gaseous Te(NH2)2 (name: diamidotellurium) was studied in ωB97X-D3(BJ), where its Hirshfeld charge on the Te atom equals 0.21 e and its Hirshfeld charge on each amido ligand equals -0.10 e.
Within ωB97X-D3(BJ), gaseous TeH(SMe)⁺ (doublet, cation of: hydrido(methanethiolato)tellurium) is found to have a Hirshfeld charge on the Te atom of 0.56 e, a Hirshfeld charge on the lone H on the central Te of 0.08 e, a Hirshfeld charge on the methanethiolato ligand of 0.37 e, a Hirshfeld spin population on the Te atom of 0.59, a Hirshfeld spin population on the lone H on the central Te of 0.01 and a Hirshfeld spin population on the methanethiolato ligand of 0.40.
gaseous TeMe(NHMe) (name: methyl(methylamido)tellurium) was studied in ωB97X-D3(BJ), where its Hirshfeld charge on the Te atom equals 0.15 e, its Hirshfeld charge on the methyl ligand equals -0.05 e and its Hirshfeld charge on the methylamido ligand equals -0.10 e.
Within ωB97X-D3(BJ), gaseous TeCl(NMe2) (name: chloro(dimethylamido)tellurium) is found to have a Hirshfeld charge on the Te atom of 0.26 e, a Hirshfeld charge on the Cl atom of -0.20 e and a Hirshfeld charge on the dimethylamido ligand of -0.06 e.
Within ωB97X-D3(BJ), gaseous Te(SMe)2 (name: bis(methanethiolato)tellurium) is found to have a Hirshfeld charge on the Te atom of 0.13 e and a Hirshfeld charge on each methanethiolato ligand of -0.06 e.
Within ωB97X-D3(BJ), gaseous Te(CF3) (name: (trifluoromethyl)tellurium) is found to have a Hirshfeld charge on the Te atom of 0.11 e, a Hirshfeld charge on the trifluoromethyl ligand of -0.11 e, a Hirshfeld spin population on the Te atom of 0.96 and a Hirshfeld spin population on the trifluoromethyl ligand of 0.04.
gaseous Te(NCO)2⁺ (doublet, cation of: bis(isocyanato)tellurium) was studied in ωB97X-D3(BJ), where its Hirshfeld charge on the Te atom equals 0.92 e, its least positive Hirshfeld charge on one isocyanato ligand equals 0.03 e, its most positive Hirshfeld charge on one isocyanato ligand equals 0.05 e, its Hirshfeld spin population on the Te atom equals 0.69, its lowest Hirshfeld spin population on one isocyanato ligand equals 0.15 and its highest Hirshfeld spin population on one isocyanato ligand equals 0.16.
gaseous TeMe(NHMe)⁺ (doublet, cation of: methyl(methylamido)tellurium) was studied in ωB97X-D3(BJ), where its Hirshfeld charge on the Te atom equals 0.63 e, its Hirshfeld charge on the methyl ligand equals 0.13 e, its Hirshfeld charge on the methylamido ligand equals 0.24 e, its Hirshfeld spin population on the Te atom equals 0.59, its Hirshfeld spin population on the methyl ligand equals 0.03 and its Hirshfeld spin population on the methylamido ligand equals 0.38.